DFT results

[transition-state theory on r²SCAN+rVV10] amorphous SiO2 with 4.1 OH per 100 Å² of surface, reaction O-H* + SiCl4 → O-SiCl3* + HCl, 1.45 nm² periodic slab, gas held at 10 Pa (remark: this method missed its lab check on sticking probabilities; one patch of a glass that a learned potential made; the adsorbed and transition states count from slightly different forms of the surface; the slab has a lower form): Arrhenius activation energy of the reaction from the adsorbed state (250 °C) = 1.04 eV, log10 of the prefactor of the reaction from the adsorbed state in s⁻¹ (250 °C) = 11.2, log10 of the rate constant of the reaction from the adsorbed state in s⁻¹ (250 °C) = 1.1